Calculated properties

With r2SCAN on HSE06 geometries, we obtain for a complex of substitutional O on the C site and substitutional As on the Si site in 4H-SiC (4H polytype, charge +2, spin 1/2, on the hexagonal site of C and the quasi-cubic site of Si, about Cs symmetry, nucleus: Si with 4 C at 1.86 to 1.89 Å, 2.97 Å from the atom with the most spin, mean of 2 alike) a Voronoi spin population of the atom of 0.023 electrons.
With r2SCAN on r2SCAN+rVV10 geometries, we obtain for a surface Mo atom (bonded to 10 Mo, and to O and C of the adsorbate; 0.1 Å above the adsorbate-free surface's top heavy atom) beside the adsorbed product of the step Cu(acac)2 → Cu(acac)* + acac* on clean Mo(110) (at a coverage of 0.89/nm²) (remark: the product may have lower forms) a Mo Bader charge (ground state) of 0.40 e and a final-state Bader charge of Mo, including the core-hole charge of -0.04 e.
Calculations on tetrakis(tert-butoxo)hafnium adsorbed on OH/NH-covered β-Si3N4(0001), with 6.0 OH nm⁻² and 6.0 NH nm⁻² (1.50 nm² periodic slab model) with optB88-vdW//r2SCAN+rVV10 (remark: not checked against measurements; the slab has a lower form) yield a molecular adsorption energy, E(surface + molecule) − E(surface) − E(molecule) of -1.35 eV.
With PBEsol on HSE06 geometries, we obtain for substitutional Mn on the In site in bixbyite In2O3 [Ia-3] (charge 0, spin 2, on the In site with 6 O at a mean 2.19 Å, about C2 symmetry, nucleus: In with 6 O at 2.10 to 2.23 Å, 3.87 Å from the atom with the most spin, mean of 2 alike) a Voronoi spin population of the atom of 0.006 electrons.
Calculations on substitutional Cu on the Al site in alpha-Al2O3 (charge -1, spin 1/2, about C1 symmetry, nucleus: Cu with 6 O at 1.92 to 2.16 Å, part of the defect and with the most spin) with HSE06 (remark: not checked against measurements) yield a ⁶³Cu NQCC (eQV_zz/h) of -155 MHz and an asymmetry of the EFG tensor of 0.11.
With r2SCAN on HSE06 geometries, we obtain for a Si monovacancy in zircon-type HfSiO4 (charge -1, spin 1/2, about C1 symmetry, nucleus: O with 1 Si at 1.63 Å and 2 Hf at 2.14 to 2.22 Å, 2.65 Å from the atom with the most spin) (remark: the sign means little, as η is near 1) an e²qQ/h for ¹⁷O of -2.38 MHz.
With PBEsol on rescaled r2SCAN geometries, we obtain for a free-standing 0.94 nm diameter [2-1-10] nanowire of Ru [P63/mmc] (14 atoms per repeat) (remark: functionals differ widely on its moments; its moments gain little, and may vanish with more k-points) a DOS at E_F of 1.61 states/(eV atom).
Calculations on H2O adsorbed on a full inhibitor layer of hexafluoroacetylacetone (enol) (bound by Hhfac → C5HO2F6* + ½ H2; 2.7 per nm²) on clean Cu(111) (1.48 nm² periodic slab model) with transition-state theory on r2SCAN+rVV10 (remark: this method missed its lab check on layers' densities and losses; includes a rearrangement of the surface) yield an Arrhenius activation energy of molecular desorption at 250 °C of 0.51 eV, a log10(A_des / s⁻¹) for molecular desorption at 250 °C of 17.1, a base-10 logarithm of the rate constant for desorption of the intact molecule in s⁻¹ at 150 °C of 11.1, a base-10 logarithm of the rate constant for desorption of the intact molecule in s⁻¹ at 250 °C of 12.2 and a base-10 logarithm of the rate constant for desorption of the intact molecule in s⁻¹ at 350 °C of 13.0.